Computed values

r²SCAN run on W4IrCuAl10 (P4/mmm), neutral Cu-on-W antisite (site 2 of 3), 32-atom cell finished: DOS near E_F (about ±0.4 eV) = 0.295 states/eV per atom